1. (110) RbKAuAs surface in #40, 9.7 Å slab: PBEsol E_vac − E_VBM 1.8 eV